Simulation summary

formula  space group  case  functional  calculated band gap [eV]
Cs2SiF6  Fm-3m  +2% biaxial strain in the (111) plane, other dimensions held  BLYP  6.90
BaCuSO  Pmmm  +1.5% strain along [001], no Poisson relaxation  PBEsol+DMFT  0.00
CdPb4S5  I4/mmm  under uniaxial strain of -1% in the [100] direction  GW (G0W0 from HSE06)  1.29
Ca2Ir3As4  P4mm  -  DFT (PBEsol)  0.00